r²SCAN+rVV10 predicts that the reaction Ga-O + CH3OH → Ga-OCH3 + H-O of one molecule with one Ga-O bond in glassy InGaZnO4 (at one 2.01 Å bond picked as typical, with the attacked Ga bonded to 5 O, and the leaving O to 2 Ga and 2 Zn at angles of 89°, 106° and 126° to the bond, before the molecule comes) (remark: a learned potential made the glass) has a Bader charge on the attacked Ga atom of 1.92 e and a Bader charge of the leaving oxygen of -1.31 e.